First-principles data

AgAl<sub>3</sub>As<sub>2</sub>Te<sub>2</sub> [P-4m2, #115], 600 K
functional: r2SCAN+rVV10
phonon frequency below which 50% of the heat is carried for a grain size of 100 nm: 74 cm^-1
phonon frequency below which 90% of the heat is carried for a grain size of 100 nm: 313 cm^-1

Sr2(SeO4)F2 [C2/c], at 300 K
functional: r²SCAN
phonon frequency below which 50% of the heat is carried for a grain size of 100 nm: 67 cm^-1
phonon frequency below which 90% of the heat is carried for a grain size of 100 nm: 294 cm^-1

SrHf(BO<sub>3</sub>)<sub>2</sub> [R-3, #148], 600 K
functional: r²SCAN
phonon frequency below which 50% of the heat is carried for a grain size of 100 nm: 70 cm^-1
phonon frequency below which 90% of the heat is carried for a grain size of 100 nm: 242 cm^-1

LaTeF [P6<sub>3</sub>/mmc, #194], 600 K
functional: r²SCAN
phonon frequency below which 50% of the heat is carried for a grain size of 100 nm: 69 cm^-1
phonon frequency below which 90% of the heat is carried for a grain size of 100 nm: 119 cm^-1

ScAlWO<sub>6</sub> [P-31c, #163], 300 K
functional: r²SCAN
phonon frequency below which 50% of the heat is carried for a grain size of 100 nm: 87 cm^-1
phonon frequency below which 90% of the heat is carried for a grain size of 100 nm: 258 cm^-1

NiMnTi2O6 [R3, rhombohedral], absolute temperature 600 K
functional: r2SCAN+U
phonon frequency below which 50% of the heat is carried for a grain size of 100 nm: 96 cm^-1
phonon frequency below which 90% of the heat is carried for a grain size of 100 nm: 247 cm^-1

iridium(III) bromide [C2/m, #12], 300 K
functional: r2SCAN+rVV10
phonon frequency below which 50% of the heat is carried for a grain size of 100 nm: 48 cm^-1
phonon frequency below which 90% of the heat is carried for a grain size of 100 nm: 99 cm^-1

BaCuS<sub>3</sub> [P2<sub>1</sub>, #4], 300 K
functional: r2SCAN+rVV10
phonon frequency below which 50% of the heat is carried for a grain size of 100 nm: 42 cm^-1
phonon frequency below which 90% of the heat is carried for a grain size of 100 nm: 88 cm^-1